DFT results

vdW-DF2 gives Ir3Al5 in P2/m a heat of formation of -0.69 eV/atom.

SevenNet-0 (machine-learned potential) gives Ti2RhAl8 in P4/mmm (remark: without LO-TO splitting) a highest phonon wavenumber at q = 0 (without LO–TO splitting) of 299 1/cm.